Calculated properties

Task: estimate the hybrid DFT (HSE06) result for MnFeAl [P4/nmm].
Answer: computed band gap 0.0 eV